Crystal, Symmetry, Case, Functional, Remark, Result
Rb2UF6, Cmcm, "(010) surface, ending in 2 F over 2 Rb", r²SCAN+U, -, magnetic moment within the atomic spheres of the uppermost U atoms 1.67 μB
MgHg2S3, No. 44, "Li_Hg, at the defect's most favorable μ limit", r²SCAN+rVV10 with HSE06 band edges, further charges may be stable, defect formation energy at mid-gap 0.33 eV
Co3GaGe2(0001) slab, No. 191, a half-occupied layer of Ge termination above Co3Ga, r2SCAN meta-GGA, -, magnetic moment within the atomic spheres of the uppermost Co atoms 1.13 μB
Cd4Se3S, No. 31, "Se_i, at the defect's most favorable μ limit", r²SCAN+rVV10 with HSE06 band edges, -, charge-state +2 formation energy (EF at the VB maximum) 0.92 eV; charge-state +1 formation energy (EF at the VB maximum) 0.93 eV; charge-state 0 formation energy (EF at the VB maximum) 1.40 eV; charge-state -1 formation energy (EF at the VB maximum) 3.91 eV; charge-state -2 formation energy (EF at the VB maximum) 5.66 eV
In(SeO3)(OH), P-1, "(001) surface, ending in 2 O over Se, from the bulk band edges", r2SCAN meta-GGA, -, EA 3.22 eV
Ga4SiO8, No. 12, Al_Si, r²SCAN with HSE06 band edges, further charges may be stable, N_unpaired (q = 0) 1; N_unpaired (q = -1) 0.00
D022-TiGa3, I4/mmm, "(001) surface, ending in TiGa over 2 Ga and, on the other side, ending in 2 Ga over TiGa", r2SCAN meta-GGA, -, averaged surface energy E_surf 1.55 J m⁻²; directionally averaged mean tensile surface stress f 1.4 N/m
DyCuPb(10-10) slab, No. 186, a half-occupied layer of Dy termination above CuPb, r2SCAN meta-GGA, -, outward relaxation of surface Dy atoms relative to the slab center -0.51 Å
C18H20N4NiO6, P-1, "(-111) surface, ending in 2 H over 2 H and HO, from the bulk band edges", r²SCAN+rVV10, -, IP 4.78 eV
MgCdTe2, No. 160, Al_Mg, r²SCAN+rVV10 with HSE06 band edges, -, ε(1+/0) − Ev 2.19 eV; Ec − ε(1+/0) 0.03 eV
TlCdBr3, Pnma, "(101) surface, ending in Br over Tl, from the bulk band edges", HSE06 hybrid DFT, -, EA 3.29 eV
SnAsTe3, No. 160, "interstitial Te diffusion, path: the easiest", r²SCAN+rVV10 on a learned potential's paths, -, migration energy 0.50 eV
α-AgAlO2, -, "Be_Al, in equilibrium with the competing phases the host would decompose into", r²SCAN with HSE06 band edges, -, defect formation energy at mid-gap 1.94 eV
Ag2MgGeS4, No. 82, "F_S, at the defect's most favorable μ limit", r²SCAN with HSE06 band edges, further charges may be stable, defect formation energy at mid-gap 1.74 eV
VW2Al, Ama2, "(011) surface, ending in half a plane of V over VWAl and, on the other side, ending in half a plane of V over W2Al", r2SCAN meta-GGA, -, averaged surface energy E_surf 2.99 J m⁻²; directionally averaged mean tensile surface stress f 2.1 N/m
CuBeGaSe3, Cm, V on Cu's site, HSE06 hybrid DFT, -, ε(1+/0) − Ev 1.44 eV; Ec − ε(1+/0) 0.35 eV
La2ScAlO6, No. 14, "La_Sc, at the defect's most favorable μ limit", r²SCAN with HSE06 band edges, further charges may be stable, defect formation energy at mid-gap 2.68 eV
Pr5Sn3, P63/mcm, "(10-10) surface, ending in Sn over Pr", r2SCAN meta-GGA, -, surface energy per unit area 1.01 J m⁻²
MnAlF5, No. 63, "neutral V_Mn, under manganese-rich conditions", r²SCAN+U, -, net moment change 3 μB
alpha-quartz GeO2, -, -, r²SCAN with HSE06 band edges, only lower bounds, p-type doping limit above the VBM 1.39 eV
HfZrO4, No. 7, "Mg_Hf–Ti_Hf center, modeled as an ordered alloy", HSE06 hybrid DFT, -, "complex binding energy (EF at midgap, isolated defects minus complex) 0.20 eV; complex binding energy (EF at the CBM, isolated defects minus complex) -0.51 eV"
Heusler Co2NbGa(111) slab, -, "Nb termination above Co and, on the other side, Co termination above Ga", r2SCAN meta-GGA, -, averaged surface energy E_surf 2.81 J m⁻²; directionally averaged mean tensile surface stress f 3.5 N/m
RbMnO2, P-1, "(110) surface, ending in Rb over Rb and Rb, from the bulk band edges", HSE06 hybrid DFT, -, IP 3.16 eV
Al2O3, R-3c, "Ag migration by the interstitial mechanism, corundum, charge +1", r2SCAN meta-GGA, -, barrier to migration along the (0 0 1) plane 1.48 eV; three-dimensional diffusion barrier (upper limit) 1.68 eV